{"formula": "spinel zinc cobaltite", "case": "temperature: 300", "xc": "r²SCAN", "r2SCAN Boltzmann-transport lattice thermal conductivity κl along the best-conducting direction at room temperature [W/m-K]": 57.78, "average lattice thermal conductivity κL at room temperature without isotope scattering (Boltzmann transport equation, r2SCAN) [W/m-K]": 60.06, "four-phonon contribution to the total scattering rate of heat-carrying phonons at room temperature (BTE, r2SCAN) [%]": 4.0, "phonon mean-free-path at a normalised accumulated thermal conductivity of 0.5 at room temperature (Peierls–Boltzmann equation, r²SCAN) [nm]": 211.5, "lattice thermal conductivity along the a axis at room temperature from the Boltzmann transport equation with r2SCAN [W/m-K]": 57.78, "phonon thermal conductivity along b at room temperature from r²SCAN Boltzmann transport calculations [W/m-K]": 57.78}